Ga4AlSb5 (#44), +2.25% shear strain between [001] and [010]
functional: r2SCAN
E_strained − E_unstrained: 1.966 meV per atom
stress in shear: 0.967 GPa

CsCdTlCl6 (#149), +1.5% biaxial strain in the (0001) plane, other dimensions held
functional: MACE-MPA-0 (machine-learned potential)
E_strained − E_unstrained: 1.845 meV per atom
direction-averaged in-plane stress σip (positive for tension): 0.517 GPa

BeZn4S4Se (R3m)
functional: MACE-MPA-0 (machine-learned potential)
min. optical phonon freq. at Γ (imag. as negative): 45.72 1/cm

AgAlSn (#216)
functional: PET-OMat-S (machine-learned potential)
E_f: 0.06 eV atom⁻¹

Ti2N2O (#139)
functional: SevenNet-0+D3(BJ) (machine-learned potential)
E_f: -1.96 eV atom⁻¹

AgCuCdGeS4 (I-4)
functional: r2SCAN
me*: 0.14 m_0

HfTe2 (#139)
functional: r2SCAN+SOC
D(E) averaged from about 0.2 eV below to about 0.2 eV above EF: 1.073 states/eV per atom

Hf3Ru2Pt (#123)
functional: HSE06
incompressibility: 200 GPa